Simulation summary

4H-carborundum, H(i)–As(Si) complex, 4H polytype, charge +1, spin 1/2, on the quasi-cubic site of Si, about Cs symmetry, nucleus: C with 1 H at 1.13 Å and 3 Si at 1.87 to 1.88 Å, 2.38 Å from the atom with the most spin; DD-PBE0 on HSE06 geometries (remark: this charge is never the stable one); ¹³C Fermi contact term a 173 MHz; axial component b of the carbon-13 hyperfine tensor (A∥ = a + 2b) 1.24 MHz; site spin magnetisation (Voronoi-cell integration) 0.068 electrons